Computed values

With optB86b-vdW on r2SCAN geometries, we obtain for a Mo substitutional on Nb in NbN (P-6m2, no. 187) (remark: not checked against measurements) a solution energy (against bulk Mo and bulk Nb) of 1.25 eV.
Calculations on Ru on Mo's site in MoN (Pnma) (rich limits set by the pure elements or spontaneous vacancies, ignoring other compounds) with optB86b-vdW on r2SCAN geometries (remark: not checked against measurements; the perfect host can distort, which makes this less sure) yield a solution energy (Mo-rich, Ru from bulk Ru) of 1.88 eV and a solution energy (N-rich, Ru from bulk Ru) of 0.81 eV.